crystal & system & theory & remark & length of the jump through the saddle point [Å] & largest shift in position of a glass atom from before to after the hop [Å] & single-hop migration barrier from the shallower site (coarser settings) [eV] & activation energy for that single hop out of the deeper well (coarser computational settings) [eV] \\
\hline
vitreous TiSi$_{2}$O$_{6}$ & one HCl molecule, at one cell's bottleneck, in a ring of 3 Ti, 4 Si and 7 O atoms, centred 2.14 Å from the nearest atom of the undisturbed glass, closest contact H to O 1.67 Å & r²SCAN+rVV10 & a learned potential made the glass; for the intact gas, which may also react with the glass & 5.2 & 0.2 & 1.14 & 1.54 \\
amorphous CaMgSi2O6 & one Ar atom, at one cell's bottleneck, in a ring of 1 Ca, 2 Mg, 3 Si and 6 O atoms, centred 1.12 Å from the nearest atom of the undisturbed glass, closest contact Ar to O 2.60 Å & r²SCAN+rVV10 & a learned potential made the glass; bonds of the glass change & 4.0 & 1.3 & 0.45 & 1.37 \\
amorphous Si$_{44}$O$_{66}$ (SiOₓ, x = 1.5) & one N2 molecule, at one cell's bottleneck, in a ring of 7 Si and 7 O atoms, centred 2.27 Å from the nearest atom of the undisturbed glass, closest contact N to O 2.54 Å & r²SCAN+rVV10 & the glass is a bond-switching model; the top is approximate, as no saddle converged & 6.1 & 0.2 & 0.85 & 1.06 \\
vitreous Si$_{4}$O$_{5}$N$_{2}$ & one H2 molecule, at one cell's bottleneck, in a ring of 7 Si, 4 N and 3 O atoms, centred 2.22 Å from the nearest atom of the undisturbed glass, closest contact H to O 2.25 Å & r²SCAN+rVV10 & a learned potential made the glass & 3.4 & 0.2 & 0.02 & 0.31 \\
vitreous GeS$_{2}$ & one CO2 molecule, at one supercell's bottleneck, with a closest O–S contact of 2.87 Å and its centre 1.87 Å from the nearest atom of the empty host & r²SCAN+rVV10 & a learned potential made the glass & 3.5 & 1.5 & 0.09 & 0.42 \\
vitreous Sc$_{2}$O$_{3}$ & one He atom, at one cell's bottleneck, in a ring of 3 Sc and 3 O atoms, centred 1.82 Å from the nearest atom of the undisturbed glass, closest contact He to Sc 1.92 Å & r²SCAN+rVV10 & a learned potential made the glass & 3.7 & 0.8 & 0.87 & 1.04 \\
vitreous GeSe$_{2}$ & one Xe atom, at one supercell's bottleneck, with a closest Xe–Se contact of 3.50 Å and its centre 2.17 Å from the nearest atom of the empty host & r²SCAN+rVV10 & a learned potential made the glass; the top is approximate, as no saddle converged & 7.0 & 0.7 & 0.94 & 1.24 \\
low-k organosilicate glass (SiCOH) with a 2:3 CH3:Si ratio (Si$_{27}$C$_{18}$O$_{45}$H$_{54}$ supercell) & one H2O molecule, at one cell's bottleneck, in a ring of 12 Si and 12 O atoms, centred 2.22 Å from the nearest atom of the undisturbed glass, closest contact H to H 1.95 Å & r²SCAN+rVV10 & the glass is a bond-switching model; a lower path may be missing & 1.9 & 1.3 & 0.04 & 0.25 \\
vitreous SnO$_{2}$ & one Kr atom, at one cell's bottleneck, in a ring of 5 Sn and 5 O atoms, centred 1.64 Å from the nearest atom of the undisturbed glass, closest contact Kr to O 2.59 Å & r²SCAN+rVV10 & a learned potential made the glass; bonds of the glass change & 3.7 & 0.8 & 0.18 & 3.15 \\
vitreous GeO$_{2}$ & one triplet O2 molecule, at one cell's bottleneck, in a ring of 8 Ge and 8 O atoms, centred 2.1 Å from the nearest atom of the undisturbed glass, closest contact O to O 2.54 Å & r²SCAN+rVV10 & a learned potential made the glass; the search can miss sites where the gas takes an electron or reacts & 5.2 & 0.1 & 0.64 & 0.67 \\
amorphous Y2Si2O7 & one Ne atom, at one cell's bottleneck, in a ring of 2 Y, 3 Si and 5 O atoms, centred 1.22 Å from the nearest atom of the undisturbed glass, closest contact Ne to O 2.34 Å & r²SCAN+rVV10 & a learned potential made the glass; bonds of the glass change & 2.7 & 1.3 & 0.06 & 1.53 \\